DFT-LDA predicts that the (112̄0) surface of InGaZnO₄ (IGZO) in #160 (film 8.3 angstroms in thickness) has a CBM depth below vacuum of 5.09 eV.

GGA-PBE predicts that phosphorus on the selenium site (PSe) in Mg₄SSeTe₂ in #6 (substitution level 1/4) has a lattice parameter a of 7.470 Å, a lattice constant b of 4.338 Å, a c-axis lattice parameter of 7.642 Å, an average distance from the dopant site to its 4 nearest neighbors of 2.505 Å and a change in average atomic volume of -0.702 %.

GGA-PBE gives ferroelectric orthorhombic zirconium dioxide(100) (film 7.9 angstroms in thickness) (remark: doubtful: the cells may differ in a second way, such as a distortion that only some of them made, so their differences needn't come from the stated change) a CBM depth below vacuum of 3.66 eV. In experiments on ZrO2 (phase not stated), the electron affinity is 2.4 eV.

r²SCAN gives Hf3TaC4 in P4/mmm an average DOS within approximately ±0.4 eV of the Fermi level of 0.185 states/eV per atom.

r2SCAN+D3(BJ) gives AlGaInP₃(010) in #8 (film 5.9 angstroms in thickness) (remark: doubtful: it includes the strain energy of another functional's geometry) a surface energy σ of 1.06 J m⁻².

GGA-PBE gives Nb substituting for Mo in MoGeSi in I4mm (1 in 9) an average DOS within approximately ±0.4 eV of the Fermi level of 0.233 states/eV per atom.

PET-OMat-S (machine-learned potential) predicts that a neutral Si vacancy (next to 1 Ge, 4 Si, 4 Ta and 1 W) in Ta2W3Ge5Si5 in Cm (45-atom cell, from the pure elements) has a defect formation energy of 2.49 eV.

PET-OMat-S+D3(BJ) (machine-learned potential) predicts that Zn₆P₃Br₂Cl in #157 has a G_H of 13.98 GPa, an E_VRH of 37.04 GPa, an ω_max(Γ) of the simulation cell of 402.4 1/cm, an energy relative to the composition-weighted average of Zn₂PBr and Zn₂PCl in their P3m1 forms of -0.596 meV atom⁻¹ and a Poisson's ratio (Hill) of 0.325.

r²SCAN predicts that the neutral cadmium vacancy (VCd) in Cd₃Sc in #194 (24-atom supercell) has an average outward breathing displacement of the defect's nearest neighbours of -0.038 Å and a largest host-atom relaxation distance of 0.070 Å.

EAM (force field) gives the (001) surface of Au in Fm-3m (10.2 Å film) a surface energy σ of 1.30 J m⁻². In the lab, Au (Fm-3m) shows a mean surface energy of 1.41 J/m² (at melting point, in vacuum, zero creep).

GGA-PBE predicts that 3C-aluminum nitride(110) (film 13.9 angstroms in thickness) has a VBM depth below vacuum of 5.62 eV. As measured, AlN (P63mc) has an ionisation energy of 9.5 eV (air-exposed epitaxial film, unchanged after sputter and anneal, synchrotron ARUPS).

GGA-PBEsol gives GaAlSc₄YN₇ in #8 a m_e* of 0.32 m_e.

DFT-LDA predicts that a 2D sheet of berndtite (tin disulfide) in #164 (N = 5 layers) has a CBM depth below vacuum of 5.40 eV. When SnS2 (P-3m1) is measured, the electron affinity is 4.24 eV.

DFT-LDA gives Cs₂IBr in #139 ((001) biaxial strain, ε_∥ = -0.8%) a calculated widest band gap in the vicinity of the Fermi level of 3.947 eV and a calculated E_gap (HOMO-LUMO) of 3.947 eV.

DFT-LDA predicts that I substituting for Te (site 2 of 3) in W4Se5Te3 in P3m1 (1 in 9) (remark: doubtful: it includes the strain energy of another functional's geometry) has an energy of substitution of 0.53 eV.

GGA-PBEsol gives a neutral S vacancy (next to 2 Nb and 1 W) in a sheet of NbWS4 (36-atom cell) (remark: doubtful) a work function Φ of 5.81 eV.

r²SCAN predicts that mercury on the aluminum site (HgAl) in AlNbO₄ (aluminum niobate) in #60 (substitution level 1/8) has a lattice parameter a of 4.488 Å, a lattice constant b of 11.50 Å, a c-axis lattice parameter of 4.805 Å, an average distance from the dopant site to its 6 nearest neighbors of 2.188 Å and a change in average atomic volume of 2.967 %.

GGA-PBE gives the (110) surface of HfZrN2 in P4/mmm (9.1 Å film) a mean nearest-neighbour (NN) spacing of 2.217 Å, a height difference between the highest and lowest nuclei in the film of 7.014 Å and a minimum atomic pair distance r_min of 2.135 Å.

GGA-PBE gives Fe (iron) in #225 (remark: doubtful) an average DOS within approximately ±0.2 eV of the Fermi level of 1.735 states/eV per atom and a Fermi velocity averaged over the Fermi surface of 3.538 10⁵ m/s.

HSE06@PBE gives GeSiN₂O(010) in #9 (film 8.6 angstroms in thickness) a calculated band-gap energy of 3.61 eV.

optB88-vdW gives a 2D sheet of BiSbTe₃ in #10 (1L) (remark: doubtful: it includes the strain energy of another functional's geometry) an E_f of -0.09 eV/atom.

DFT-LDA predicts that the (110) surface of Zr2CN in P4/mmm (6.9 Å film) has a work function Φ of 3.22 eV.

r²SCAN gives the neutral nitrogen vacancy (VN) (next to 3 Ge and 1 Mg) in MgGeN₂ (magnesium germanium nitride) in #160 (28-atom supercell, elemental reference states) a defect formation energy of 3.06 eV.

GGA-PBE gives AlInPSb(112̄0) in #156 (film 4.3 angstroms in thickness) a CBM depth below vacuum of 3.73 eV.